Calculated properties

r2SCAN with HSE06 band edges gives Ta vacancy in Li2TaNbO6 (R3) a (3+/2+) CTL above the VBM of 0.56 eV, a (3+/2+) CTL below the CBM of 4.55 eV, a (0/5-) CTL above the VBM of 2.36 eV and a (0/5-) CTL below the CBM of 2.74 eV.
DD-RSH-CAM gives the Te vacancy in rhombohedral Ge2TeSe (R3m, no. 160) a (0/-) CTL above the VBM of 0.01 eV, a (0/-) CTL below the CBM of 0.35 eV, a (-/2-) CTL above the VBM of 0.04 eV and a (-/2-) CTL below the CBM of 0.32 eV.
HSE06 gives a substitutional Li impurity at the Ca site in rhombohedral CaGeB2O6 (R-3, no. 148) (remark: further charges may be stable) a (0/-) CTL above the VBM of 0.96 eV and a (0/-) CTL below the CBM of 5.74 eV.
r2SCAN+rVV10 with HSE06 band edges gives a substitutional Se impurity at the Br site in rhombohedral IrTe6Br3 (R-3c, no. 167) (remark: further charges may be stable) a (0/-) CTL above the VBM of 0.55 eV and a (0/-) CTL below the CBM of 1.11 eV.
r2SCAN with HSE06 band edges gives a H interstitial defect in paracelsian-type Ga2SrSi2O8 a (+/-) CTL above the VBM of 4.38 eV and a (+/-) CTL below the CBM of 1.59 eV.
HSE06 gives a substitutional Li impurity at the Hg site in trigonal HgMgS2 (P3m1, no. 156) a (+/-) CTL above the VBM of 0.53 eV and a (+/-) CTL below the CBM of 1.20 eV.
r2SCAN with HSE06 band edges predicts that the Ge vacancy in orthorhombic Mg2GeSiN4 (Pmn21, no. 31) has a (4+/3+) CTL above the VBM of 0.33 eV, a (4+/3+) CTL below the CBM of 3.64 eV, a (3+/2+) CTL above the VBM of 0.42 eV, a (3+/2+) CTL below the CBM of 3.54 eV, a (2+/+) CTL above the VBM of 1.43 eV and a (2+/+) CTL below the CBM of 2.54 eV.
HSE06 predicts that a substitutional Pr impurity at the Cd site in tetragonal BeCd3S4 (I-42m, no. 121) (site 2a at 0 0 0) (remark: 4f levels left out) has a (+/0) CTL above the VBM of 2.67 eV and a (+/0) CTL below the CBM of 0.04 eV.
HSE06 predicts that Ge on As's site in Ti2Rh2SbAs (Pm) (site 1a at 0.25 0 0.24) has a (0/-) CTL above the VBM of 0.02 eV and a (0/-) CTL below the CBM of 1.48 eV.
r2SCAN with HSE06 band edges gives the N self-interstitial in monoclinic TaSr2N3 (C2/c, no. 15) (remark: further charges may be stable) a (-/3-) CTL above the VBM of 3.13 eV and a (-/3-) CTL below the CBM of 0.38 eV.
r2SCAN+rVV10 with HSE06 band edges predicts that a substitutional Nb impurity at the Mo site in hexagonal MoWTe2Se2 (P-6m2, no. 187) has a (0/-) CTL above the VBM of 0.25 eV and a (0/-) CTL below the CBM of 0.81 eV.
r2SCAN with HSE06 band edges predicts that P on the B site in wurtzite BP has a (2+/+) CTL above the VBM of 0.81 eV, a (2+/+) CTL below the CBM of 0.90 eV, a (+/0) CTL above the VBM of 1.41 eV and a (+/0) CTL below the CBM of 0.30 eV.